First-principles data

Q: What does r2SCAN+rVV10 with HSE06 band edges give for Ia-3 Tm2O3(110) on Fd-3m Si(110) (remark: 4f levels left out)?
A: The valence band offset Ev(film) − Ev(substrate) is -3.84 eV and the conduction band offset Ec(film) − Ec(substrate) is 0.690 eV.

Task: estimate the r2SCAN+rVV10 with HSE06 band edges result for the Ba3SiO5(001) [I4/mcm]/TaON(100) [P21/c] heterojunction.
Answer: valence band offset Ev(film) − Ev(substrate) 0.604 eV and conduction band offset Ec(film) − Ec(substrate) 2.47 eV